Simulation summary

r2SCAN predicts that CuZr2Se4 in Fd-3m has an interband ε2 (0.5 eV) of 5.1, an interband ε2 (0.75 eV) of 3.1, an interband ε2 (1 eV) of 3.2, an interband ε2 (1.25 eV) of 1.5, an interband ε2 (1.5 eV) of 6.8 and an interband ε2 (2 eV) of 12.
r2SCAN gives Y8CSe3S3 in R-3m an interband ε2 (3 eV) of 4.5 and an interband ε2 (5 eV) of 5.9.
r2SCAN predicts that MgHfPt2 in Cmcm has an interband ε2 (0.5 eV) of 91, an interband ε2 (0.75 eV) of 45, an interband ε2 (1 eV) of 26, an interband ε2 (1.25 eV) of 22, an interband ε2 (1.5 eV) of 16 and an interband ε2 (2 eV) of 8.5.
r2SCAN gives La2Pd3AuSn2 in P3m1 an interband ε2 (3 eV) of 10 and an interband ε2 (5 eV) of 9.1.
r2SCAN gives LaRhSi2 in P21/m an interband ε2 (3 eV) of 13 and an interband ε2 (5 eV) of 8.4.
r2SCAN predicts that Sr3Zn3Al8 in Immm has an interband ε2 (0.5 eV) of 73, an interband ε2 (0.75 eV) of 60, an interband ε2 (1 eV) of 43, an interband ε2 (1.25 eV) of 31, an interband ε2 (1.5 eV) of 27 and an interband ε2 (2 eV) of 28.
r2SCAN predicts that RbAgF3 in I4/mcm has an interband ε2 (3 eV) of 0.02 and an interband ε2 (5 eV) of 0.13.
r2SCAN predicts that LaNi5P2 in Immm has an interband ε2 (3 eV) of 11 and an interband ε2 (5 eV) of 7.3.
r2SCAN gives BaPtGeSi2 in I4mm an interband ε2 (0.5 eV) of 68, an interband ε2 (0.75 eV) of 39, an interband ε2 (1 eV) of 33, an interband ε2 (1.25 eV) of 27, an interband ε2 (1.5 eV) of 16 and an interband ε2 (2 eV) of 12.
r2SCAN gives RuRhCuSi in F-43m an interband ε2 (0.5 eV) of 74, an interband ε2 (0.75 eV) of 31, an interband ε2 (1 eV) of 32, an interband ε2 (1.25 eV) of 25, an interband ε2 (1.5 eV) of 14 and an interband ε2 (2 eV) of 14.
r2SCAN predicts that Ca4AgZn3 in Pmm2 has an interband ε2 (3 eV) of 3.2 and an interband ε2 (5 eV) of 3.1.
r2SCAN gives Th3Ni4Si4 in Immm an interband ε2 (0.5 eV) of 53, an interband ε2 (0.75 eV) of 38, an interband ε2 (1 eV) of 29, an interband ε2 (1.25 eV) of 25, an interband ε2 (1.5 eV) of 19 and an interband ε2 (2 eV) of 17.
r2SCAN predicts that Cu5Al in C2/m has an interband ε2 (0.5 eV) of 64, an interband ε2 (0.75 eV) of 17, an interband ε2 (1 eV) of 7.0, an interband ε2 (1.25 eV) of 3.9, an interband ε2 (1.5 eV) of 2.8 and an interband ε2 (2 eV) of 2.5.
r2SCAN gives TaVP in P-62m an interband ε2 (0.5 eV) of 77, an interband ε2 (0.75 eV) of 51, an interband ε2 (1 eV) of 37, an interband ε2 (1.25 eV) of 30, an interband ε2 (1.5 eV) of 36 and an interband ε2 (2 eV) of 36.
r2SCAN gives PrZn2 in Imma an interband ε2 (0.5 eV) of 46, an interband ε2 (0.75 eV) of 51, an interband ε2 (1 eV) of 39, an interband ε2 (1.25 eV) of 30, an interband ε2 (1.5 eV) of 23 and an interband ε2 (2 eV) of 18.
r2SCAN+rVV10 predicts that VS2 (vanadium disulfide) in P63mc has an interband ε2 (0.5 eV) of 29, an interband ε2 (0.75 eV) of 24, an interband ε2 (1 eV) of 28, an interband ε2 (1.25 eV) of 20, an interband ε2 (1.5 eV) of 10 and an interband ε2 (2 eV) of 16.
r2SCAN gives Ir2TaSi in Cmcm an interband ε2 (3 eV) of 22 and an interband ε2 (5 eV) of 10.
r2SCAN+rVV10 predicts that Sr2InGaN in P21/m has an interband ε2 (0.5 eV) of 9.7, an interband ε2 (0.75 eV) of 7.7, an interband ε2 (1 eV) of 6.8, an interband ε2 (1.25 eV) of 7.2, an interband ε2 (1.5 eV) of 7.9 and an interband ε2 (2 eV) of 8.2.
r2SCAN gives URu2Rh in P4/mmm an interband ε2 (0.5 eV) of 44, an interband ε2 (0.75 eV) of 54, an interband ε2 (1 eV) of 53, an interband ε2 (1.25 eV) of 54, an interband ε2 (1.5 eV) of 44 and an interband ε2 (2 eV) of 40.
r2SCAN predicts that BaMg3In2 in C2/m has an interband ε2 (3 eV) of 12 and an interband ε2 (5 eV) of 2.6.
r2SCAN predicts that GdTaSi in P4/nmm has an interband ε2 (0.5 eV) of 15, an interband ε2 (0.75 eV) of 20, an interband ε2 (1 eV) of 18, an interband ε2 (1.25 eV) of 15, an interband ε2 (1.5 eV) of 17 and an interband ε2 (2 eV) of 19.
r2SCAN gives FeRuIrSi in F-43m an interband ε2 (3 eV) of 26 and an interband ε2 (5 eV) of 11.
r2SCAN gives ScTi5C6 in C2/m an interband ε2 (0.5 eV) of 36, an interband ε2 (0.75 eV) of 35, an interband ε2 (1 eV) of 30, an interband ε2 (1.25 eV) of 24, an interband ε2 (1.5 eV) of 17 and an interband ε2 (2 eV) of 13.
r2SCAN gives La2Au3Zn4Ge in P-4m2 an interband ε2 (0.5 eV) of 95, an interband ε2 (0.75 eV) of 54, an interband ε2 (1 eV) of 32, an interband ε2 (1.25 eV) of 28, an interband ε2 (1.5 eV) of 27 and an interband ε2 (2 eV) of 17.
r2SCAN predicts that CaLaNi2 in Amm2 has an interband ε2 (0.5 eV) of 53, an interband ε2 (0.75 eV) of 38, an interband ε2 (1 eV) of 29, an interband ε2 (1.25 eV) of 25, an interband ε2 (1.5 eV) of 21 and an interband ε2 (2 eV) of 18.
r2SCAN predicts that BaPtAuAl5 in Imm2 has an interband ε2 (0.5 eV) of 23, an interband ε2 (0.75 eV) of 31, an interband ε2 (1 eV) of 28, an interband ε2 (1.25 eV) of 24, an interband ε2 (1.5 eV) of 20 and an interband ε2 (2 eV) of 20.
r2SCAN gives Sc2Pd9Bi in P4/mmm an interband ε2 (3 eV) of 14 and an interband ε2 (5 eV) of 7.2.
r2SCAN+rVV10 gives NiGeTe4 in P2/m an interband ε2 (3 eV) of 11 and an interband ε2 (5 eV) of 6.6.
r2SCAN gives Ba2Au3Al4Si in P-4m2 an interband ε2 (3 eV) of 11 and an interband ε2 (5 eV) of 5.5.
r2SCAN gives Y3Ga8 in C2/m an interband ε2 (3 eV) of 23 and an interband ε2 (5 eV) of 9.2.
r2SCAN gives Y3PdAl3Si2 in P-62m an interband ε2 (0.5 eV) of 42, an interband ε2 (0.75 eV) of 14, an interband ε2 (1 eV) of 15, an interband ε2 (1.25 eV) of 20, an interband ε2 (1.5 eV) of 23 and an interband ε2 (2 eV) of 24.
r2SCAN gives Ag4Zn in Immm an interband ε2 (3 eV) of 3.0 and an interband ε2 (5 eV) of 3.7.